GeBiSbTe₄, sheet, in-plane strain: +1%, biaxial | GLLB-SC | me* 0.11 m_0
ordered Hf₀.₅Zr₀.₅O₂ [Pmmm] | LDA | me* 0.73 m_0
CSi₃ [P3m1] | r²SCAN+rVV10 | density of electronic states g(E) within roughly 0.2 eV on either side of the Fermi level 0.150 states/eV per atom
MnTaPSb [P3m1], pressure: 2 GPa | LDA | density of electronic states g(E) within roughly 0.2 eV on either side of the Fermi level 0.444 states/eV per atom | avg. Fermi velocity vF 2.965 10⁵ m/s | spin polarisation near the Fermi level -17.54 % | maximum local spin moment 1.795 μ_B
LiSbS₂ [R-3m], in the LiSbSe₂ lattice | PBE+D3 | lowest zone-centre optic mode frequency (negative when imaginary) -118.0 cm-1
lonsdaleite-type tin | PET-OMAD-S (machine-learned potential) | lowest zone-centre optic mode frequency (negative when imaginary) 27.12 cm-1
Rb₂TaNbO₆ [Pmm2], pressure: 20 GPa | GW (G0W0 from PBE) | computed Eg^dir 2.960 eV
IrCoCuAl [F-43m] | MACE-MPA-0 (machine-learned potential) | bulk elastic modulus 194 GPa
CuInSn₂P₄ [I-4] | PET-OMAD-S (machine-learned potential) | formation energy -0.11 eV atom⁻¹
VWO₅ [Pmm2], biaxial ε∥ = +1.5%, (001) plane | PET-OMat-S (machine-learned potential) | cell volume per atom 13.7 Å3/atom
cubic lithium bismuthide [Fm-3m] | r²SCAN+D3(BJ) | Hill-averaged Poisson ratio 0.177
Nb₆HgSn [Pm-3] | revPBE (remark: doubtful: the k-mesh, or the interpolation on it, may be too coarse) | density of electronic states g(E) within roughly 0.2 eV on either side of the Fermi level 1.543 states/eV per atom
Sr3HfZr2O9 [P4/mmm] | SevenNet-0 (machine-learned potential) | cell volume per atom 14.6 Å3/atom
MnIrSi [Pnma], in the MnCoSi lattice | GGA-PBEsol | net spin moment 0.74 μ_B/atom
rock-salt hafnium nitride [Fm-3m] | GGA-PBEsol | polycrystalline transverse sound velocity 3.468 km s⁻¹ | θD from the mean sound velocity 509.4 K [measured: Debye temperature = 291 K (NaCl type, 298 K, diffraction, X-ray Debye-Waller factors)]
Ga₃P₂Sb [P3m1], in the Ga₃As₂Sb lattice | GGA-PBE | average distance from each atom to its closest neighbor 2.489 Å | avg. NN distance at the P site (4 neighbors) 2.510 Å
ordered Mg₀.₇₅Zn₀.₂₅O [C2/m], biaxial ε∥ = +1.5%, (001) plane | rigid-ion Morse (force field) (remark: without LO-TO splitting) | ω_max(Γ) 678 cm-1
AuTlSe₂ [I-4m2] | r²SCAN | density of electronic states g(E) within roughly 0.2 eV on either side of the Fermi level 0.732 states/eV per atom | avg. Fermi velocity vF 3.958 10⁵ m/s
PdAu [Pm-3m] | GGA-PBEsol | elastic modulus C44 100.9 GPa | Hill-averaged Poisson ratio 0.404
BaPbZr₂O₆ [Pmm2], ε_[001] = -0.8%, uniaxial | PBE0@PBE | computed Eg^dir 5.605 eV
Mo2ZrN3 [P-6m2] | r²SCAN | density of electronic states g(E) within roughly 0.4 eV on either side of the Fermi level 0.494 states/eV per atom
MgSn5O6 [P4mm] | PBE+D3(BJ) | cell volume per atom 17.3 Å3/atom
CsCl-type cesium bromide [Pm-3m] | GGA-PBEsol | cell length a 4.247 Å | ρ_calc 4.614 g cm⁻³ | average distance from each atom to its closest neighbor 3.678 Å | shortest Br–neighbor distance in the first coordination shell 3.678 Å | largest Br–ligand distance in the first coordination shell 3.678 Å [measured: a = 4.29 Å (CsCl type (B2), 298 K), density = 4.456 g/cm³ (single crystal, 298 K)]
Ba₂LaCo₃O₇ [Pmmm] | vdW-DF2 | cell volume per atom 14.9 Å3/atom